ωB97M-V/C-PCM//B3LYP-D4 gives the aqueous cleavage of the Ti-N bond of Ti(OOH)(OH)2-NHTi(OH)3 (a cluster model of titanium nitride in peroxide) by HF (3 further explicit waters, etchant at 1 mol/L, a path on which the metal first binds the new group) (remark: this method missed its lab check; includes the metal's uptake of water; the metal may hold too few waters; forms with a further bridge, which can be much lower, were left out) a ΔG(separated reactants → reactant complex) at 25 °C of 16.2 kJ/mol, a ΔG‡(TS1) vs. separated reactants (Ti–F formation + H transfer, 25 °C) of 21.1 kJ/mol, a Gibbs free energy change from the separated reactants to the bond-intact intermediate bearing a new non-water ligand on the metal center at 25 °C of -46.2 kJ/mol, a ΔG(isolated reactants → transition state 2) for cleavage of the Ti–N bond at 25 °C of -10.0 kJ/mol and a Gibbs free energy of the product complex relative to the separated reactants at 25 °C of -70.7 kJ/mol.
PBE0-D3(BJ)//ωB97X-D3(BJ) predicts that the gas-phase dissociative ionization e⁻ + SiEtF → SiEt + F⁺ + 2 e⁻ (remark: not checked against measurements) has a reaction threshold energy from thermochemistry at 0 K of 23.52 eV.
r2SCAN+rVV10 predicts that the reaction Si-O + H2O → Si-OH + H-O of one molecule with one Si-O bond in Si40O40N18C10H14 model of amorphous SiOCN with 11 at.% hydrogen (product of attack on Si bonded to 3 O and 1 N at one representative 1.62 Å bond, displacing O bonded to 2 Si at 120° to that bond) (remark: the glass is a bond-switching model; the attacked bond doesn't fully break) has a Si(attacked)–O(leaving) distance of 1.82 Å, a r(Si_attacked–O_molecule) of 1.69 Å, a separation of the migrating hydrogen from the molecule-derived oxygen of 3.32 Å and a distance between the leaving O and the transferred H of 0.99 Å.
PBE0-D3(BJ)//ωB97X-D3(BJ) predicts that gaseous C2F5CN (name: pentafluoropropionitrile) has an ionization energy without geometry relaxation of 13.36 eV.
r2SCAN+rVV10 + harmonic transition-state theory on rescaled rev-vdW-DF2 geometries and vibrations predicts that migration of the H atom deeper into Mo at its (110) surface (the most weakly bound atom of an adsorbed layer of 14.3 H atoms/nm² (8 per cell), with the others left on the surface, from its most stable site up to 2.15 Å deep to that 2.15 to 4.3 Å deep, no tunneling) (remark: not checked against measurements) has a log10 of the rate coefficient in 1/s at 200 °C of 8.5, a log10 of the rate coefficient in 1/s at 300 °C of 9.3 and a log10 of the rate coefficient in 1/s at 400 °C of 9.9.
transition-state theory on r2SCAN+rVV10 (no better than guessing on published processes) gives the initial uptake of Mo(CO)6 after the inhibitor butyl(dimethylamino)dimethylsilane (100 Pa; a layer with a one-molecule gap in each cell wherever it stays) on bare Mo(110) versus amorphous SiO2 with 4.1 OH per nm² (precursor at 10 Pa) (remark: this method missed its lab check on sticking probabilities; first steps on ideal surfaces, not a film's selectivity; one patch of a glass that a learned potential made; the slab has a lower form; this approach missed its lab check on selectivity; uptake on Mo(110) may be too high; uptake on SiO2 is rough) an orders of magnitude by which uptake on Mo(110) is faster than on SiO2 at 150 °C of 14.5, an orders of magnitude by which uptake on Mo(110) is faster than on SiO2 at 250 °C of 12.5 and an orders of magnitude by which uptake on Mo(110) is faster than on SiO2 at 350 °C of 11.1.
HSE06 on r2SCAN geometries predicts that an In atom (bonded to 5 O at 2.06 to 2.24 Å) in amorphous In-Ga-Zn oxide (In:Ga:Zn = 3:1:1) (defect-free, quenched sample 1) (remark: such values missed their lab check, which had only other elements; a learned potential made the glass) has a ¹¹⁵In quadrupole coupling C_Q (eQV_zz/h) of 120 MHz.
LAK on r2SCAN geometries gives an O atom (bonded to 1 In and 2 Ga; 3.90 Å from the defect) at an O vacancy holding two H (charge +2; as one H on metal and a hydroxyl; the missing O was bonded to 3 In and 1 Zn; nearest metals In at 2.0 Å, In at 2.3 Å, In at 2.4 Å, Zn at 2.4 Å and Zn at 3.0 Å) in InGaZnO4 in the amorphous phase (remark: such values missed their lab check; a learned potential made the glass) a ¹⁷O C_Q of -3.32 MHz.
LAK on r2SCAN geometries gives an O atom (neighbours Zn at 1.90 Å (which has 4 O), In at 2.15 Å (5 O), In at 2.16 Å (6 O); 5.32 Å from the defect) at an O vacancy holding one H (charge 0; as H on metal; the missing O was bonded to 1 In and 2 Ga; nearest metals Ga at 1.9 Å, Ga at 1.9 Å, Zn at 3.0 Å, Ga at 3.1 Å and Ga at 3.2 Å) in amorphous 1:2:1 indium-gallium-zinc oxide (remark: a learned potential made the glass; this form is never the stable one in HSE06) a local s spin magnetization inside the PAW sphere of 0.008 electrons and a np↑ − np↓ within the atomic PAW sphere of 0.052 electrons.
rev-vdW-DF2//r2SCAN+rVV10 gives the reaction O-H* + Hf(NMe2)4 → O-Hf(NMe2)3* + HNMe2 (Hf(NMe2)4 = tetrakis(dimethylamido)hafnium) at a full inhibitor layer of dichlorodimethylsilane (bound by SiMe2Cl2 + H* → SiC2H6Cl* + HCl; 2.8 per nm²), less one molecule per cell, on amorphous SiO2 with 4.1 OH/nm² (1.45 nm² supercell) (remark: not checked against measurements; from a constrained structure, not a true saddle; one patch of a glass that a learned potential made; the slab has a lower form) a ΔE‡ relative to the separated reactants of -0.51 eV and an activation barrier relative to the adsorbed state of 0.20 eV.
PBEsol on HSE06 geometries predicts that the Cl_O-V_O associate in sapphire (Al2O3) (charge 0, spin 1/2, about C1 symmetry, nucleus: Al with 2 O at 1.85 to 1.93 Å and 1 Cl at 2.27 Å, with the most spin) has a ²⁷Al quadrupolar coupling constant of 14.0 MHz and a site spin magnetisation (Voronoi-cell integration) of 0.267 electrons.
rev-vdW-DF2 gives the reaction CH2CO* → CH2* + CO* on Pt(111) a C–C distance at the transition state (breaking bond) of 2.15 Å, a TS imaginary mode frequency with a frozen slab (absolute value) of 469 cm^-1, a net Bader charge of the adsorbate at the transition state of -0.03 e and an E_ZPE(TS) − E_ZPE(IS) of -0.08 eV.
r2SCAN+rVV10 predicts that monoclinic Hf0.5Zr0.5O2 of space group P21/c doped with La (12.5% of cation sites) and Ti (6.25% of cation sites), compensated by vacancies on 3.12% of O sites (fully relaxed Hf13Zr13La4Ti2O62 supercell, one special quasi-random structure) has a lattice angle β of 98.2 deg and a volume per cation site of 35.58 Å³.
rev-vdW-DF2 gives Cl in place of one Ir atom in the top plane of the stepped Ir(211) surface (Cl relaxes off the site) (remark: this method missed its lab check on pure metals) a substitution energy ΔE_sub (Cl source: HCl gas minus 0.5 H2, Ir sink: solid Ir) of -0.96 eV and an E_segr from a like site at 4.6 Å depth to this site (negative if exothermic) of -5.76 eV.
harmonic transition-state theory on optB88-vdW//rev-vdW-DF2 gives OSiO(a) → SiO(a) + O(a) on CoSi(100)-Co/Si (remark: the same calculation in rev-vdW-DF2 missed its lab check on barriers) a log10 of the rate constant of the forward reaction in s⁻¹ at 200 °C of 3.4, a log10 of the rate constant of the forward reaction in s⁻¹ at 300 °C of 5.1, a log10 of the rate constant of the forward reaction in s⁻¹ at 400 °C of 6.3 and a base-10 logarithm of the per-site reverse rate constant in s⁻¹ at 300 °C and unit coverages of 9.7.
DFT (PBEsol) gives LuPdIn (P-62m) (remark: not checked against measurements) a (ρ₀λ)_a, constant mean free path of 22.2 ×10⁻¹⁶ Ω m², a resistivity–mean free path product for transport along c, constant-λ approximation of 9.03 ×10⁻¹⁶ Ω m² and a (ρ₀λ)_avg, average over transport directions, constant mean free path of 14.9 ×10⁻¹⁶ Ω m².
BEEF-vdW on rescaled rev-vdW-DF2 geometries gives S-doped Cu(111) (one substitutional dopant, site 4.1 Å below the surface) (remark: the same calculation in rev-vdW-DF2 missed its lab check on pure metals) a substitutional formation energy E_f (μ_S from gaseous H2S minus H2, μ_Cu from bulk solid Cu) of 0.74 eV.
DD-RSH-CAM gives the Br_Se defect in 2H-WSe2 (remark: not converged with the cell's size; this method missed its lab check on levels) a zero-phonon energy for hole capture at a centre of charge 0 of 1.23 eV, a reorganization energy for hole capture by the q = 0 defect of 0.13 eV, a mean phonon energy of the q → q + 1 hole-capture transition with q = 0 of 23 meV, a S (Huang–Rhys, lower bound) for h⁺ capture at q = 0 of 5.6, a classical activation energy for non-radiative capture of a hole by the defect with charge 0 of 2.39 eV and an emission peak energy for radiative hole capture in charge state 0 of 1.10 eV.
ωB97M-V/C-PCM//B3LYP-D4 with no outer waters and a literature proton hydration energy predicts that the dissociation of [Ir(OH)3(H2O)3]⁺ into [Ir(OH)4(H2O)2] and H⁺ in aqueous solution (remark: the same calculation in ωB97M-V/SMD missed its lab check) has an acid dissociation exponent at 25 °C of -3.3.
RPBE at r2SCAN's lattice gives the Sb_Si-H_i associate in c-Si (charge 0, C3v symmetry, local vibrational mode: the 2nd highest of 2, a bend or wag of H across its bond to Si, 2-fold degenerate) a harmonic mode frequency ω (64-site supercell, Brillouin zone sampled at one point) of 780 cm^-1.
HSE06//r2SCAN+rVV10 gives the surface obtained from bare amorphous HfO2 by removing 5.0 O per nm² and filling the vacated sites with S (1.20 nm² surface cell) (remark: a rebuilt layer, which a real surface needn't reach; one patch of a glass that a learned potential made) a change in vacuum level on surface modification, aligned to the potential in the slab interior of 0.93 eV.
LAK ΔSCF on r2SCAN geometries predicts that an O atom (neighbours Ga at 1.84 Å (which has 4 O), Zn at 1.92 Å (4 O), In at 2.17 Å (6 O), In at 2.59 Å (5 O); 2.63 Å from the defect) at an O vacancy (charge 0; the missing O was bonded to 2 In and 1 Ga; nearest metals In at 1.6 Å, In at 1.8 Å, In at 2.7 Å, Ga at 2.8 Å and Ga at 3.4 Å) in amorphous 2:1:1 indium-gallium-zinc oxide (remark: not checked against measurements; a learned potential made the glass) has an O 1s core-level binding energy shift relative to the O average in the defect-free film of 0.44 eV.
ωB97M-V//ωB97X-D3(BJ) gives gaseous OsOCl3⁻ (anion of: trichlorooxoosmium) a multiplicity of the most stable spin state of 1.
CCSD(T)//ωB97X-D3(BJ) predicts that the gas-phase dissociative electron attachment e⁻ + AlEt2 → AlEt + C2H5⁻ (remark: not checked against measurements) has a reaction threshold energy from thermochemistry at 0 K of 1.85 eV.
DFT (PBEsol) predicts that ZrO2 in the polar orthorhombic Pca2_1 structure with La replacing 6.25% and Gd replacing 6.25% of the cations, charge-balanced by vacancies on 3.12% of the O sites (fully relaxed Zr28La2Gd2O62 supercell, one special quasi-random structure) (remark: not checked against measurements; the polar phase is strongly distorted) has a mean high-frequency relative permittivity of 5.36.
DFT (r2SCAN) gives an O atom (bonded to 3 Ga; 3.46 Å from the defect) at interstitial H (charge -1; as a hydroxyl; nearest metals Ga at 2.4 Å, Ga at 2.6 Å, Ga at 2.7 Å, Ga at 2.8 Å and Ga at 2.9 Å) in Ga2O3 in the amorphous phase (remark: such values missed their lab check; a learned potential made the glass; metals trap two of the electrons, and in HSE06 such forms are almost never as stable as charge +1; includes a lasting rearrangement of the glass) a ¹⁷O C_Q of 6.23 MHz and an asymmetry parameter of the nuclear quadrupole interaction of 0.25.
optB88-vdW//rev-vdW-DF2 predicts that the reaction AlCpCl* → Al(Cp)* + Cl* on Al-terminated γ-TiAl(110) (remark: this method puts whole depositions too far uphill) has an energy change of the surface reaction, each species adsorbed on its own of 0.28 eV.
PBEsol ΔSCF on r2SCAN geometries predicts that an O atom (bonded to 1 Al at 1.73 Å and 1 Ta at 1.85 Å with an angle of 129°; 1.9 Å into the amorphous Al2O3 from the electrode's outer plane) in a stack of amorphous Al2O3 between TaN(001) electrodes with 4.8 more O per nm² (remark: atoms' shifts narrowly missed their lab check; one small model of the interface; the stack has a lower, rebuilt form; the shift's zero is unsure by a few tenths of an eV) has an O 1s binding energy shift relative to the average in amorphous Al2O3 at 3 to 5.5 Å from the metal of -1.52 eV, an initial-state component of the O 1s BE shift (vs. mean BE 3–5.5 Å from the metal in a-Al2O3) of -0.22 eV and a final-state contribution to the O 1s core-level shift relative to the mean line in amorphous Al2O3 3 to 5.5 Å from the metal of -1.30 eV.
harmonic transition-state theory on r2SCAN+rVV10//rev-vdW-DF2 predicts that HCOOH(ads) → COOH(ads) + H(ads) on Rh(111) at a Cl precoverage of 6.0 nm⁻² (surface cell area 1.01 nm²) (remark: the same calculation in rev-vdW-DF2 missed its lab check on clean surfaces' barriers; the slab's lower magnetic state isn't used) has a log10 of the rate constant of the forward reaction in s⁻¹ at 200 °C of 7.6, a log10 of the rate constant of the forward reaction in s⁻¹ at 300 °C of 8.4, a log10 of the rate constant of the forward reaction in s⁻¹ at 400 °C of 8.9 and a base-10 logarithm of the per-site reverse rate constant in s⁻¹ at 300 °C and unit coverages of 5.1.
r2SCAN-D4//ωB97X-D3(BJ) gives the gas-phase DEA pathway of C2F3Br with CFBr⁻ as the ionic fragment and CF2 as the neutral fragment (parent molecule: bromotrifluoroethylene) (remark: not checked against measurements) a reaction threshold energy from thermochemistry at 0 K of 2.25 eV.
PBEsol on r2SCAN+rVV10 geometries gives a shorted MIM capacitor with a wurtzite AlN(0001) layer and LaNiO3(001) electrodes (NiO2 termination) (8 cation planes thick, cubic perovskite LaNiO3 strained to fit the film, single domain) (remark: the same calculation in HSE06 missed its lab check; an electrode reconstructed; an interface reacted; sensitive to spin) an electron barrier height for polarization directed away from the interface of 2.81 eV, an n-type Schottky barrier with polarisation pointing towards the interface of 2.97 eV, a Φp (P pointing away from the interface) of 1.41 eV and a hole SBH at the interface on the head side of the polarization vector of 1.25 eV.
DD-PBE0 predicts that oxygen vacancy in amorphous In–Ga–Zn–O (In:Ga:Zn = 1:4:1) (site-averaged) (remark: a learned potential made the glass; not checked against measurements) has a lowest single-hop migration barrier of the vacancy in charge state +2 of 0.77 eV.